Calculated properties

reaction Co(CO)3(NO)(g) + 2 SiH4(g) → CoSi2(s) + 3 CO(g) + 3/2 H2(g) + NH3(g) + H2O(g) by rev-vdW-DF2 (remark: this method missed its lab check, putting depositions too far uphill) => reaction energy (electronic) -2.14 eV, Gibbs free energy change at 200 °C for gaseous reactants and products each at 1 bar -4.03 eV, Gibbs free energy change at 300 °C for gaseous reactants and products each at 1 bar -4.46 eV, Gibbs free energy change at 400 °C for gaseous reactants and products each at 1 bar -4.89 eV